First-principles data

When *CH2CO + *O → *CHCO + *OH on Ru(10-11) is calculated with RPBE//rev-vdW-DF2 (remark: not checked against measurements), the reaction energy at infinite separation of the adsorbed species is 0.47 eV.
We ran RPBE//r²SCAN+rVV10 on the reaction OMe* → H2C=O* + H* (ligand's decomposition on a metal; following MeOH → OMe* + H) on Mo(110) clean surface (1.12 nm² surface cell) (remark: not checked against measurements) and found that its reaction energy, E(products) − E(reactants) is 0.32 eV and its ΔE to the best-site product found is -0.11 eV.